Simulation summary

formula & method & r(Mo–N) of the reacting bond in the first reactant [Å] & Mo–N Mayer bond order in the first reactant (reacting bond) & first reactant's Hirshfeld charge on molybdenum [e] & r(Al-H) for the reacting bond of reactant 2 [Å] & second-reactant Mayer bond order for the Al–H bond that undergoes reaction & Hirshfeld charge on Al in the second reactant [e] \\
\hline
gas-phase ligand exchange Mo((CH3)3CN)2(N(CH3)2)2 + AlH(CH3)2 → MoH((CH3)3CN)2(N(CH3)2) + Al(N(CH3)2)(CH3)2 & ωB97X-D3(BJ) & 1.96 & 0.81 & 0.76 & 1.59 & 0.94 & 0.55 \\